Computed values

[LAK on r2SCAN geometries] amorphous InGaZnO₄ with a low mass density of 4.75 g cm⁻³, O atom (bonded to 1 In, 1 Ga and 1 Zn; to 2 In and 1 Ga without the defect; 2.87 Å from the defect) at an O vacancy holding one H (charge -1; as H on metal; the missing O was bonded to 2 In and 1 Zn; nearest metals Zn at 1.8 Å, In at 2.3 Å, In at 2.3 Å, Ga at 3.2 Å and Ga at 3.7 Å) (remark: such values missed their lab check; a learned potential made the glass; metals trap two of the electrons, and in HSE06 such forms are almost never as stable as charge +1; the sign means little, as η is near 1): C_Q(¹⁷O) = 4.51 MHz
[r2SCAN meta-GGA] a-In–Ga–Zn–O with cation ratio In:Ga:Zn = 2:2:1, O atom (bonded to 2 In and 1 Ga at 1.89 to 2.12 Å), melt-quench model no. 6, without defects (remark: such values missed their lab check; a learned potential made the glass): C_Q(¹⁷O) = 5.58 MHz, EFG asymmetry parameter η = 0.84
[r2SCAN meta-GGA] amorphous Ga-Zn oxide (Ga:Zn = 2:1), O atom (bonded to 2 Ga and 1 Zn at 1.84 to 1.91 Å), defect-free, quenched sample 1 (remark: such values missed their lab check; a learned potential made the glass): C_Q(¹⁷O) = 5.65 MHz, EFG asymmetry parameter η = 0.41
[LAK on r2SCAN geometries] amorphous Ga2O3, O atom (bonded to 4 Ga; 2.51 Å from the defect) at an O vacancy holding one H (charge -1; as H on metal; the missing O was bonded to 3 Ga; nearest metals Ga at 1.7 Å, Ga at 1.9 Å, Ga at 2.3 Å, Ga at 3.4 Å and Ga at 3.6 Å) (remark: such values missed their lab check; a learned potential made the glass; metals trap two of the electrons, and in HSE06 such forms are almost never as stable as charge +1): C_Q(¹⁷O) = 4.78 MHz
[r2SCAN meta-GGA] amorphous In-Ga-Zn oxide (In:Ga:Zn = 4:1:1), O atom (bonded to 2 In and 1 Ga; 2.80 Å from the defect) at an O vacancy (charge +2; the missing O was bonded to 4 In; nearest metals In at 2.3 Å, In at 2.3 Å, In at 2.5 Å, In at 2.6 Å and Ga at 3.7 Å) (remark: such values missed their lab check; a learned potential made the glass): C_Q(¹⁷O) = 4.91 MHz, EFG asymmetry parameter η = 0.32
[r2SCAN meta-GGA] a-In–Ga–Zn–O with cation ratio In:Ga:Zn = 1:3:2, O atom (bonded to 2 In and 1 Ga; 3.38 Å from the defect) at interstitial H (charge +1; as a hydroxyl; nearest metals Ga at 2.5 Å, Ga at 2.6 Å, In at 2.9 Å, In at 3.3 Å and Zn at 3.5 Å) (remark: such values missed their lab check; a learned potential made the glass): C_Q(¹⁷O) = 4.87 MHz, EFG asymmetry parameter η = 0.20
[r2SCAN meta-GGA] amorphous In-Zn-O with In:Zn = 5:1, O atom (bonded to 3 In and 1 Zn; 2.90 Å from the defect) at an O vacancy (charge 0; the missing O was bonded to 1 In and 2 Zn; nearest metals In at 1.7 Å, Zn at 1.7 Å, Zn at 2.6 Å, In at 3.5 Å and In at 3.6 Å) (remark: such values missed their lab check; a learned potential made the glass): C_Q(¹⁷O) = -2.15 MHz, EFG asymmetry parameter η = 0.53
[HSE06 on r2SCAN geometries] amorphous In-Zn-O with In:Zn = 1:3, O atom (neighbours Zn at 1.89 Å (which has 4 O), Zn at 2.07 Å (5 O), In at 2.10 Å (6 O), In at 2.42 Å (6 O); 2.61 Å from the defect) at interstitial H (charge -1; as H on metal; nearest metals Zn at 1.6 Å, Zn at 1.9 Å, In at 2.9 Å, Zn at 3.0 Å and Zn at 3.0 Å) (remark: such values missed their lab check; a learned potential made the glass; usually not the lowest form at this charge): C_Q(¹⁷O) = 2.50 MHz, EFG asymmetry parameter η = 0.42
[LAK on r2SCAN geometries] amorphous form of In₂O₃, O atom (bonded to 3 In; 2.60 Å from the defect) at interstitial H (charge -1; as H on metal; nearest metals In at 1.9 Å, In at 2.0 Å, In at 2.9 Å, In at 3.0 Å and In at 3.2 Å) (remark: such values missed their lab check; a learned potential made the glass; usually not the lowest form at this charge): C_Q(¹⁷O) = 5.05 MHz
[LAK on r2SCAN geometries] a-In–Ga–Zn–O with cation ratio In:Ga:Zn = 4:2:3, O atom (bonded to 1 In and 3 Zn; 3.25 Å from the defect) at interstitial H (charge -1; as a hydroxyl; nearest metals Zn at 2.4 Å, Ga at 2.5 Å, Zn at 3.0 Å, In at 3.2 Å and Ga at 3.3 Å) (remark: such values missed their lab check; a learned potential made the glass; it may ionize in a larger cell; metals trap two of the electrons, and in HSE06 such forms are almost never as stable as charge +1; includes a lasting rearrangement of the glass; the sign means little, as η is near 1): C_Q(¹⁷O) = -1.66 MHz
[r2SCAN meta-GGA] amorphous In-Ga-O with In:Ga = 3:1, O atom (bonded to 3 In at 2.07 to 2.14 Å), melt-quench model no. 3, without defects (remark: such values missed their lab check; a learned potential made the glass): C_Q(¹⁷O) = 4.20 MHz, EFG asymmetry parameter η = 0.45
[HSE06 on r2SCAN geometries] a-In–Ga–Zn–O with cation ratio In:Ga:Zn = 2:1:2, O atom (bonded to 2 In, 1 Ga and 1 Zn at 1.93 to 2.28 Å), melt-quench model no. 2, without defects (remark: such values missed their lab check; a learned potential made the glass; the sign means little, as η is near 1): C_Q(¹⁷O) = -2.42 MHz